[rev-vdW-DF2] HgICl [Cm]: ρ = 5.78 g/cm^3
[r2SCAN+rVV10] K4AgPbBi2 [Pma2]: ρ = 4.96 g/cm^3, E_hull (compound itself excluded from the hull) = 53 meV/atom, energy of cohesion = 2.26 eV atom⁻¹, N(E_F) = 0.14 per eV per atom
[DFT (r2SCAN)] cubic TlBa₂TaO₆ [Fm3̄m]: ρ = 8.38 g/cm^3, E_hull (compound itself excluded from the hull) = -35 meV/atom, energy of cohesion = 5.79 eV atom⁻¹
[DFT (r2SCAN)] cubic Pd₂GaAl [Fm3̄m]: ρ = 8.98 g/cm^3, E_hull (compound itself excluded from the hull) = 71 meV/atom, energy of cohesion = 4.38 eV atom⁻¹, N(E_F) = 0.31 per eV per atom
[r2SCAN+rVV10] monoclinic KBr₂ [C2/m]: ρ = 3.06 g/cm^3, E_hull (compound itself excluded from the hull) = 51 meV/atom, energy of cohesion = 2.60 eV atom⁻¹
[r2SCAN+rVV10] orthorhombic CoSeBr [Pmmn]: ρ = 5.76 g/cm^3, E_hull (compound itself excluded from the hull) = 96 meV/atom, energy of cohesion = 3.46 eV atom⁻¹, N(E_F) = 0.18 per eV per atom
[DFT (r2SCAN)] orthorhombic BaNi₂Ge [Pmmn]: ρ = 5.10 g/cm^3, E_hull (compound itself excluded from the hull) = 220 meV/atom, energy of cohesion = 4.00 eV atom⁻¹, N(E_F) = 0.64 per eV per atom
[r2SCAN+rVV10] trigonal BS (boron monosulfide) [P3̄m1]: ρ = 2.56 g/cm^3, E_hull (compound itself excluded from the hull) = -44 meV/atom, energy of cohesion = 5.17 eV atom⁻¹
[DFT (r2SCAN)] orthorhombic Ba₃Sr₂Ge₃ [Ima2]: ρ = 4.63 g/cm^3, E_hull (compound itself excluded from the hull) = 49 meV/atom, energy of cohesion = 3.30 eV atom⁻¹, N(E_F) = 0.37 per eV per atom
[DFT (r2SCAN)] LiZnAs [P4/nmm]: ρ = 4.69 g/cm^3, E_hull (compound itself excluded from the hull) = 75 meV/atom, energy of cohesion = 2.52 eV atom⁻¹ [lab value: LiZnAs (zincblende, F-43m): density 4.58 g/cm³]
[DFT (r2SCAN)] alpha-magnesium silver antimonide: ρ = 6.27 g/cm^3, E_hull (compound itself excluded from the hull) = 23 meV/atom, energy of cohesion = 2.64 eV atom⁻¹
[DFT (r2SCAN)] cubic HfS₂ (hafnium disulphide) [Fd3̄m]: ρ = 5.80 g/cm^3, E_hull (compound itself excluded from the hull) = 9 meV/atom, energy of cohesion = 5.89 eV atom⁻¹ [lab value: HfS2 (hexagonal, P-3m1): density 6.03 g/cm³ (theoretical density)]
[DFT (r2SCAN)] AuGa2 [Fm-3m]: ρ = 9.85 g/cm^3, E_hull (compound itself excluded from the hull) = -79 meV/atom, energy of cohesion = 3.26 eV atom⁻¹, N(E_F) = 0.28 per eV per atom
[DFT (r2SCAN)] monoclinic AlPO₄ (aluminum orthophosphate) [P2₁]: ρ = 2.20 g/cm^3, E_hull (compound itself excluded from the hull) = 10 meV/atom, energy of cohesion = 5.91 eV atom⁻¹ [lab value: AlPO4 (berlinite, P3121): density 2.56 g/cm³]
[r2SCAN+rVV10] tetragonal SrInN [P4/nmm]: ρ = 5.83 g/cm^3, E_hull (compound itself excluded from the hull) = 25 meV/atom, energy of cohesion = 3.78 eV atom⁻¹, N(E_F) = 0.16 per eV per atom
[r2SCAN+rVV10] tetragonal Bi₂O₂Se (bismuth oxyselenide) [I4/mmm]: ρ = 9.58 g/cm^3, E_hull (compound itself excluded from the hull) = -70 meV/atom, energy of cohesion = 3.81 eV atom⁻¹
[DFT (r2SCAN)] trigonal NaLi₃(SO₄)₂ [P3]: ρ = 2.54 g/cm^3, E_hull (compound itself excluded from the hull) = 12 meV/atom, energy of cohesion = 4.47 eV atom⁻¹
[DFT (r2SCAN)] hexagonal LiCaHg [P6̄m2]: ρ = 5.44 g/cm^3, energy of cohesion = 1.75 eV atom⁻¹, N(E_F) = 0.546 per eV per atom
[r2SCAN+rVV10] K4BaP2Se [I4/mcm]: ρ = 2.92 g/cm^3, E_hull (compound itself excluded from the hull) = 62 meV/atom, energy of cohesion = 2.87 eV atom⁻¹
[r2SCAN+rVV10] monoclinic CdSb₂O₄ [C2/m]: ρ = 6.26 g/cm^3, E_hull (compound itself excluded from the hull) = 17 meV/atom, energy of cohesion = 4.04 eV atom⁻¹
[r2SCAN+rVV10] KNaH2 [Fd-3m]: ρ = 1.51 g/cm^3, energy of cohesion = 1.95 eV atom⁻¹
[vdW-DF-cx] Sn2TaS2 [R-3m]: ρ = 7.39 g/cm^3, E_hull (compound itself excluded from the hull) = 49 meV/atom, N(E_F) = 0.44 per eV per atom
[rev-vdW-DF2] Hg3(SO4)S2 [R3m]: ρ = 5.53 g/cm^3
[DFT (r2SCAN)] trigonal Y₃Sc₆Tl₂PbC₃ [P3̄m1]: ρ = 6.45 g/cm^3, E_hull (compound itself excluded from the hull) = 28 meV/atom, N(E_F) = 0.32 per eV per atom